Computed values

formula; space group; functional; remark; energy relative to the composition-weighted average of In6NP4As and Ga6NP4As in their R3 forms [meV atom⁻¹]
In3Ga3NP4As; P1; B3PW91; doubtful: it includes the strain energy of another functional's geometry; -10.91
InGa5NP4As; R3, #146; GFN1-xTB (tight binding); -; -83.94